With r2SCAN+rVV10, we obtain for a surface Ru atom (bonded to 6 Al and 4 Ru, and to Cl of the adsorbate; 0.1 Å above the adsorbate-free surface's top heavy atom; one of 5 alike) beside reacted TiCl4 (split into Cl3Ti (on Al and Ru) and Cl (on Al and Ru)) on pristine RuAl(110) (coverage 1.00 per nm²) (remark: other products may be lower) a d<sub>min</sub>(Ru–Al) of 2.55 Å, a d<sub>max</sub>(Ru–Al) of 2.69 Å, a shortest Ru–Ru bond length of 2.92 Å, a longest Ru–Ru bond length of 3.04 Å and a Ru–Cl(ads) bond length of 2.48 Å.